[r²SCAN+rVV10] SrBi3 (110) (No. 221), terminated by half a layer of SrBi, with 2 Bi beneath: direction-averaged surface stress (tensile positive) = 0.7 N/m